[DFT (PBEsol)] Si-site Cu at the (011) twin boundary in NiSi (MnP structure type), 0.66 nm² per solute atom (remark: not checked against measurements): segregation energy at the most stable site, relative to a substitutional site in bulk NiSi (negative = favorable segregation) = 0.10 eV